According to r²SCAN+rVV10, Rb2SnO2S (space group Cmcm) has a total magnetic moment per atom of 0.00 μ_B/atom.

At the r2SCAN level, CuGa₃O₆ (space group P1̄) shows a calculated band-gap energy of 0.99 eV.

At the r2SCAN level, CaVO₃F (space group P4/nmm) shows a mean atomic volume of 12.3 Å^3/atom.

According to r2SCAN, Li2Ca3LaNi2N4 (space group P-4) has a largest site-resolved magnetic moment of 0.44 μB, a saturation magnetization of 0.06 T, a spin polarization ratio at the Fermi energy (absolute value) of 100 % and an energy of the lowest non-ferromagnetic order relative to the ferromagnetic state of 9 meV per magnetic atom.

At the r²SCAN+U level, CuRu2O6 (space group Pbcn) shows an E(lowest collinear) − E(noncollinear) of 0.0 meV per magnetic atom, an energy lowering due to spin noncollinearity with the structure frozen of 0.0 meV per magnetic atom, an energy lowering from the most stable planar or collinear to a non-coplanar spin structure of 0.0 meV per magnetic atom, an energy gain of the lowest magnetic state found (collinear or noncollinear) over the trial's own order of 0.0 meV per magnetic atom, a net magnetisation per magnetic atom with non-collinear spins allowed of 0.00 μB and a magnetisation with non-collinear order allowed of 0.00 T.

According to r²SCAN+U, MgMnO₂ (space group R3̄m) has a density of 4.55 g cm⁻³ and an E_compound − E_competing phases of 18 meV atom⁻¹.

At the r²SCAN+rVV10 level, the ScHfMnCo₃(213̄1) surface (space group R3m) shows a surface energy of 2.55 J/m².

At the r2SCAN level, the Ni₄AlSi₃(31̄2̄1) surface (space group R3) (no spin) shows a surface energy of 1.39 J/m².

At the r2SCAN level, Nb₄MnC₄ (space group I4/m) shows a density of 7.19 g cm⁻³, an E_compound − E_competing phases of 45 meV atom⁻¹, an atomisation energy per atom of 7.14 eV/atom and a density of states at the Fermi level of 0.22 per eV per atom.

At the r²SCAN+rVV10 level, Cu5AlO3S (space group P1) shows a density of 6.14 g cm⁻³, an E_compound − E_competing phases of 94 meV atom⁻¹, an atomisation energy per atom of 4.69 eV/atom and a density of states at the Fermi level of 0.12 per eV per atom.

According to r2SCAN, Sr2YF7 (space group P21/c) has a mean atomic volume of 14.4 Å^3/atom.

At the r2SCAN level, Mo₂CrB₂ (space group P4/mbm) shows a total magnetic moment per atom of 0.00 μ_B/atom.

According to r2SCAN, the Ti₃Mn₃Ge₂Si(101̄1) surface (space group P6̄2m) has a work function of 3.50 eV.

At the r²SCAN+rVV10 level, Y₂SbO₅ (space group P2₁/c) shows an E_f of -3.03 eV/atom.

According to r2SCAN, Al₇Si₈ (space group P2/m) (no spin) has a density of 2.44 g cm⁻³, an atomisation energy per atom of 4.07 eV/atom and a density of states at the Fermi level of 0.207 per eV per atom.

At the r²SCAN+U level, HfVO₃ (space group Pnma) shows a density of 7.93 g cm⁻³.